Simulation summary

| formula | symmetry | system | theory | remark | quadrupole coupling eQVzz/h of ¹⁷O [MHz] | net spin on the atom (in its Voronoi cell) [electrons] |
|---|---|---|---|---|---|---|
| Hf1 O2 | Pca2_1, orthorhombic | vacancy–C defect pair (v_O–C_O), charge +1, spin 1/2, on the O site with 4 Hf at a mean 2.18 Å and the O site with 4 Hf at a mean 2.18 Å, about C1 symmetry, nucleus: O with 3 Hf at 2.02 to 2.21 Å, 2.51 Å from the atom with the most spin | r2SCAN on HSE06 geometries | this charge is never the stable one; the electron may be partly the host's own | 1.85 | 0.079 |
| corundum (Al2O3) | - | Cd atom occupying an Al lattice site, charge +1, spin 1, about C3 symmetry, nucleus: O with 3 Al at 1.88 to 2.01 Å and 1 Cd at 2.15 Å, with the most spin, mean of 3 alike | r2SCAN on HSE06 geometries | - | -3.84 | 0.249 |